r2SCAN+rVV10 run on InBiCl4 (space group C2/c, no. 15) finished: V/N = 33.5 Å3/atom
r2SCAN meta-GGA run on K2Au(IO3)5 (space group Cmc21) finished: V/N = 17.0 Å3/atom
r2SCAN+U+rVV10 run on Ni2NaRbCl8 (space group R-3, no. 148) finished: V/N = 25.9 Å3/atom
r2SCAN meta-GGA run on ZrMnSe3 (space group C2/m, no. 12) finished: V/N = 24.4 Å3/atom
r2SCAN meta-GGA run on AlCa2GeAs (space group P21/m, no. 11) finished: V/N = 24.6 Å3/atom
r2SCAN+rVV10 run on AuBa4Sb2 (space group R-3m, no. 166) finished: V/N = 39.6 Å3/atom
r2SCAN meta-GGA run on Zn2AgY3 (space group P4/mmm, no. 123) finished: V/N = 23.0 Å3/atom
r2SCAN+rVV10 run on GaSiSe3 (space group C2/m, no. 12) finished: V/N = 24.4 Å3/atom
r2SCAN+rVV10 run on PaOTeI (space group R3m, no. 160) finished: V/N = 26.1 Å3/atom
r2SCAN meta-GGA run on Mn4V5Ti (space group P4/mmm, no. 123) finished: V/N = 13.7 Å3/atom
r2SCAN meta-GGA run on Ba2PbWO6 (space group C2/m) finished: V/N = 16.1 Å3/atom
r2SCAN meta-GGA run on CuCo2Si2 (space group P4/mbm, no. 127) finished: V/N = 11.0 Å3/atom
r2SCAN meta-GGA run on GaRu6Zr5 (space group Immm, no. 71) finished: V/N = 16.7 Å3/atom
r2SCAN+U run on Cu2AgTeO6 (space group C2/c, no. 15) finished: V/N = 13.6 Å3/atom
r2SCAN+rVV10 run on ZnBiCsSe3 (space group P21/m, no. 11) finished: V/N = 32.3 Å3/atom
r2SCAN meta-GGA run on Sn7Pt2La3 (space group Cmmm, no. 65) finished: V/N = 26.1 Å3/atom